Calculated properties

tetragonal La2GaTe (space group #123)
functional: PET-MAD-S 1.6 (machine-learned potential)
shear modulus (Hill average): 18.40 GPa
Young's modulus (Hill average): 49.41 GPa
energy relative to the Cmcm structure: 91.83 meV/atom
Poisson's ratio (Hill average): 0.342

TiTa2Mo (space group P42/mmc)
functional: rMS-RPBEl
remark: doubtful: it includes the strain energy of another functional's geometry
energy relative to the Fm-3m order: -8.953 meV/atom

rhombohedral LaYSbBi (space group #160)
functional: DFT (r2SCAN)
density of states within about 0.2 eV of the Fermi level: 0.106 states/eV per atom
shear modulus (Hill average): 33.69 GPa
Young's modulus (Hill average): 84.36 GPa
elastic constant C11: 99.40 GPa
elastic constant C12: 29.69 GPa
elastic constant C13: 41.21 GPa

trigonal Nb10Pb7 (space group #162)
functional: hybrid DFT (HSE06)
calculated band gap: 0.00 eV

SrCaNi4F12 (space group C2/m), -1% biaxial strain in the (001) plane
functional: PBEsol+DMFT
largest lasting moment of a d shell in the paramagnet: 1.934 μB
largest instantaneous moment of a d shell: 1.950 μB

tetragonal Co2NiAl (space group #123)
functional: DFT (r2SCAN)
volume: 11.3 Å³/atom

monoclinic Ti3Pt2NiSi3 (space group #8)
functional: SCAN+rVV10
remark: doubtful
hole mass (harmonic mean over directions): 0.940 m_e

cubic La6YSe8 (space group #225)
functional: PET-OMat-S (machine-learned potential)
remark: without LO-TO splitting
highest zone-center phonon: 178 cm-1

monoclinic auric chloride (space group #14), +0.75% isotropic strain within the (001) plane
functional: GW (G0W0@r²SCAN)
calculated smallest direct gap: 3.279 eV
median energy of the optical transitions: 7.887 eV

trigonal TiSnTaSe6 (space group #156)
functional: BEEF-vdW
formation energy: -0.68 eV/atom

monoclinic WMoRuCo5 (space group #5), uniaxial strain ∥ [010]: -0.8%
functional: DFT (PBEsol)
volume: 11.6 Å³/atom

rhombohedral CoIn2GeO6 (space group #146)
functional: rMS-RPBEl
remark: doubtful: it includes the strain energy of another functional's geometry
formation energy: -1.28 eV/atom